DFT results

## orthorhombic Cr2Sn2S5 [Pnma, orthorhombic]
r2SCAN+rVV10 results
formation energy: -0.78 eV per atom